First-principles data

Q: What does PBEsol give for LuSe [P-6m2]?
A: The shear modulus is 59 GPa and the Young's modulus is 145 GPa.

Q: What does r²SCAN give for La2Co3Al9 [Cmcm]?
A: The shear modulus is 71 GPa and the Young's modulus is 174 GPa.

Task: estimate the r²SCAN+rVV10 result for LiInSb₄ [F222].
Answer: shear modulus 11 GPa and Young's modulus 30 GPa

Task: estimate the r²SCAN result for MnNi₂ [I4₁/amd].
Answer: shear modulus 85 GPa and Young's modulus 220 GPa